Crystal	System	Theory	Remark	Result
reaction CCCCHO* + O* → CCCCO* + OH* on the Mo(110) surface	-	harmonic transition-state theory on r²SCAN+rVV10//rev-vdW-DF2	the same calculation in rev-vdW-DF2 missed its lab check on barriers	log10 of the forward rate constant in s⁻¹ at 200 °C, per site at unit coverages -7.5; log10 of the forward rate constant in s⁻¹ at 300 °C, per site at unit coverages -3.9; log10 of the forward rate constant in s⁻¹ at 400 °C, per site at unit coverages -1.3; log10(k_rev/s⁻¹) at 300 °C, per site at unit coverages 8.4
oxygen vacancy (V_O) in amorphous indium gallium zinc oxide with In:Ga:Zn = 1:2:1	sample #1, 171 atoms	HISS + transition-state theory with r²SCAN prefactors	a learned potential made the glass; not checked against measurements	trap-limited defect diffusivity at 100 °C as log10(D in cm²/s), EF at the CBM, trapping in charge state 0 -24.5; trap-limited defect diffusivity at 200 °C as log10(D in cm²/s), EF at the CBM, trapping in charge state 0 -19.3; trap-limited defect diffusivity at 300 °C as log10(D in cm²/s), EF at the CBM, trapping in charge state 0 -16.0; trap-limited defect diffusivity at 400 °C as log10(D in cm²/s), EF at the CBM, trapping in charge state 0 -13.6
the reaction SiBrI3* → SiI3* + Br* on Si-terminated tetragonal MoSi2(112)	-	RPBE//rev-vdW-DF2	-	transition-state energy relative to the gas-phase reactant 0.40 eV
Zr in place of Hf at the 180° domain wall on (110) in polar orthorhombic (Pca21) Hf0.5Zr0.5O2	with the tetragonal pattern reversed and the polar layers in register, cations ordered in planes that alternate along c, charge 0, defect at (0.5, 0.5, 0) of the non-polar parent's cell, one defect per 74 Å² of wall, wall moving with oxygen crossing the cation plane	HSE06 on r²SCAN+rVV10 geometries	not checked against measurements; depends on the cell's width	migration barrier for the domain-wall step through the defect, easier direction 0.271 eV; energy barrier for the domain wall to step through the defect in the harder direction 0.297 eV; overall energy barrier for the domain wall to pass the defect, easier direction 0.303 eV; highest overall energy barrier for domain-wall motion past the defect in the harder direction 0.305 eV; energy barrier for moving the defect-free domain wall over the same wall area 0.283 eV
amorphous In-Ga mixed oxide with a molar In-to-Ga ratio of 1:1	O atom (neighbours Ga at 2.02 Å (which has 5 O), In at 2.17 Å (5 O), In at 2.19 Å (6 O), Ga at 2.27 Å (4 O); 2.37 Å from the defect) at an O vacancy (charge 0; the missing O was bonded to 3 In and 1 Ga; nearest metals Ga at 1.8 Å, In at 1.8 Å, In at 2.2 Å, In at 2.5 Å and Ga at 3.3 Å)	HSE06 on r²SCAN geometries	such values missed their lab check; a learned potential made the glass	¹⁷O NMR quadrupolar coupling parameter C_Q 2.57 MHz; EFG asymmetry parameter η 0.86
gas-phase reaction Ru(CH2CHCH2)2(cod) → Ru(CH2CHCH2)2 + cod	cod: 1,5-cyclooctadiene	a collision-limit estimate on ωB97M-V//PBE0-D3(BJ) with Lindemann falloff	not checked against measurements; unsure, as CCSD(T) disagrees; a ground state's spin is unsure	common logarithm of an upper bound to k in s⁻¹ at 300 °C, N2 bath gas at 100 Pa 0.8
intermediate in the aqueous cleavage of the B-F bond of [B(OH)3-F]⁻ by acid hydrolysis with H3O⁺	3 further explicit waters, etchant at 1 mol/L, dissociative path; at this point: with the bond broken and nothing in its place	B3LYP-D4/C-PCM	-	B(central)–F(leaving) bond length 4.781 Å
polar orthorhombic (Pca21) Hf0.5Zr0.5O2 with Ca on 6.25% of the cation sites and compensating vacancies on 3.12% of the O sites	(111) film at -2% biaxial strain, one quasi-random Hf15Zr15Ca2O62 cell	HSE06 on r²SCAN+rVV10 geometries	not checked against measurements	calculated band gap (counting any defect levels) 5.13 eV